Computed values

| crystal | space group | functional | result |
|---|---|---|---|
| Ca2NiN2 | I4/mmm, #139 | r2SCAN meta-GGA | largest atomic magnetic moment 1.09 μB; magnetization 0.00 T; min(E_non-FM) − EFM -61 meV per magnetic atom |
| CaMnSiS4 | I222, #23 | r2SCAN meta-GGA | largest atomic magnetic moment 4.20 μB; magnetization 0.00 T; min(E_non-FM) − EFM -22 meV per magnetic atom |
| TiNb3 | Fm-3m | r2SCAN meta-GGA | largest atomic magnetic moment 0.69 μB; magnetization 0.21 T; magnitude of the spin polarisation of the Fermi-level density of states 2 %; min(E_non-FM) − EFM 7 meV per magnetic atom |
| Co4Ni4Pt | I4/mmm, #139 | r2SCAN meta-GGA | largest atomic magnetic moment 2.02 μB; magnetization 1.24 T; magnitude of the spin polarisation of the Fermi-level density of states 66 %; min(E_non-FM) − EFM 80 meV per magnetic atom |